crystal  system  theory  remark  C_Q (e²qQ/h) of ¹⁷O [MHz]  quadrupolar asymmetry
InGaZnO4 (amorphous)  O atom (neighbours Ga at 1.88 Å (which has 4 O), Zn at 2.02 Å (3 O), Zn at 2.06 Å (5 O), In at 2.34 Å (3 O); 2.62 Å from the defect) at an O vacancy (charge 0; the missing O was bonded to 1 In, 1 Ga and 1 Zn; nearest metals In at 1.6 Å, Ga at 1.6 Å, Zn at 2.7 Å, Zn at 3.1 Å and Ga at 3.4 Å)  HSE06 on r2SCAN geometries  such values missed their lab check; a learned potential made the glass  -2.13  0.54